L10 TiGa
functional: r²SCAN
net magnetic moment μ: 0.0 μB per atom

triclinic RuMo7Se16 [P1]
functional: r2SCAN+rVV10
net magnetic moment μ: 0.0 μB per atom

NbMnPd6 [P4/mmm]
functional: r²SCAN
remark: the magnetic order is undecided
net magnetic moment μ: 0.6 μB per atom

orthorhombic Sc2TeS2 [Immm]
functional: r²SCAN
net magnetic moment μ: 0.0 μB per atom